DFT results

## CdZnTe<sub>2</sub> in I-42d
HSE06 hybrid DFT results
calculated E<sub>g</sub>^dir: 1.85 eV

## Tl<sub>5</sub>SbO<sub>5</sub> in Cmc2<sub>1</sub>
HSE06 hybrid DFT results
calculated E<sub>g</sub>^dir: 2.06 eV

## Na<sub>6</sub>OTe<sub>2</sub> in Fm-3m
r2SCAN meta-GGA results
calculated E<sub>g</sub>^dir: 1.39 eV

## chalcopyrite silver aluminum diselenide
HSE06 hybrid DFT results
calculated E<sub>g</sub>^dir: 2.32 eV
lab value: band gap 2.55 eV (chalcopyrite)

## In2AsP in P-4m2
HSE06 hybrid DFT results
calculated E<sub>g</sub>^dir: 0.83 eV
mass density: 5.15 g cm⁻³
E<sub>hull</sub> (compound itself excluded from the hull): 7 meV atom⁻¹

## Al<sub>2</sub>SiSe in I-42d
HSE06 hybrid DFT results
calculated E<sub>g</sub>^dir: 1.97 eV
mass density: 2.85 g cm⁻³
E<sub>hull</sub> (compound itself excluded from the hull): 68 meV atom⁻¹

## GaSiO<sub>3</sub> in P-31m
HSE06 hybrid DFT results
calculated E<sub>g</sub>^dir: 5.44 eV

## MgHg<sub>4</sub>Te<sub>5</sub> in I-4m2
HSE06 hybrid DFT results
calculated E<sub>g</sub>^dir: 0.44 eV
mass density: 6.95 g cm⁻³
E<sub>hull</sub> (compound itself excluded from the hull): 5 meV atom⁻¹